Calculated properties

| Formula | Space group | Functional | Result |
|---|---|---|---|
| La2PtSn3 | Cm | r²SCAN | ρλ along the worst axis 61.2 ×10⁻¹⁶ Ω m² |
| FeNbHfSi2 | C2/m | r²SCAN | relative change in magnetic moment per unit volumetric strain, (dM/M)/(dV/V) 5.51; bulk modulus 171 GPa |
| Al5CoSc | P4/mmm | r²SCAN | C11 228 GPa; C12 41.7 GPa; C13 54.1 GPa; C33 222 GPa; C44 81.0 GPa; C66 71.0 GPa |
| SrAg2Al2 | P4/nmm | r²SCAN | mean atomic volume 22.0 Å^3/atom |